Calculated properties

A defect pair of N incorporated on the O sublattice and Ga incorporated on the Al sublattice (N_O–Ga_Al) in corundum (Al2O3) was studied in r²SCAN, where its relative energy of the most stable configuration found at 3.22 Å separation (q = -1, closest pair set to zero) equals 0.31 eV, its relative energy of the most stable configuration found at 3.43 Å separation (q = -1, closest pair set to zero) equals 0.30 eV, its relative energy of the most stable configuration found at 3.56 Å separation (q = -1, closest pair set to zero) equals 0.34 eV, its relative energy of the most stable configuration found at 3.86 Å separation (q = -1, closest pair set to zero) equals 0.37 eV, its relative energy of the most stable configuration found at 4.16 Å separation (q = -1, closest pair set to zero) equals 0.36 eV and its relative energy of the most stable configuration found at 4.33 Å separation (q = -1, closest pair set to zero) equals 0.35 eV.
The (001) surface of PtBaSi3 [I4mm, tetragonal] (terminated by Ba over Si and, on the other side, terminated by Pt over 2 Si) was studied in r²SCAN, where its mean specific surface energy equals 1.03 J m⁻² and its mean surface stress (fxx + fyy)/2 (tension positive) equals 0.6 N/m.